First-principles data

ZnS2O6·6H2O in P-1, #2 by r2SCAN + SOC -> valence-band spin splitting Δ_v 0.00 meV, VB spin-splitting coefficient α 0.00 eV Å, spin splitting of the conduction band 0.00 meV, conduction-band spin-splitting coefficient α 0.00 eV Å
C2H10CeCl3O3 in P-1 by r2SCAN+rVV10 -> rate of change of the band gap with pressure -10.8 meV/GPa, theoretical bandgap volume deformation potential α_V 0.18 eV, theoretical direct band gap deformation potential ∂E_g,dir/∂ln V 0.17 eV, fractional change in magnetic moment per fractional change in volume 0.02, bulk modulus B 16.4 GPa